At the HSE06 level, the point defect Be_Al in w-aluminum nitride (charge 0, spin 1/2, about C3v symmetry) shows a total spin population on the Al atoms of 0.01 electrons, a total spin population on the Be atoms of 0.01 electrons and a total spin population on the N atoms of 0.99 electrons.